Simulation summary

Crystal & Symmetry & Case & Functional & Result \\
\hline
Ca$_{2}$SnO$_{2}$S$_{2}$(20$\bar{1}$) surface & C2/m & terminated by Ca over O & r2SCAN & mean in-plane tensile surface stress -0.2 N/m \\
zircon-type ZrSiO$_{4}$ & - & Al-H pair (Al$_{\mathrm{Si}}$–H$_{\mathrm{i}}$) & HSE06 & metastable acceptor ionization energy (-/0) 6.12 eV; metastable E$_{c}$ − ε(-/0) 0.33 eV; metastable ε(2-/-) − E$_{v}$ 4.26 eV; metastable E$_{c}$ − ε(2-/-) 2.19 eV \\
SrZn11 & I41/amd & (210) surface, ending in half a plane of Zn over Zn and 3 Zn & r2SCAN & γ$_{surf}$ 1.03 J m⁻² \\
Li$_{9}$Al$_{4}$Sn$_{5}$(10$\bar{1}$1) surface & P$\bar{3}$m1 & terminated by Sn over Li & r2SCAN & WF 3.98 eV \\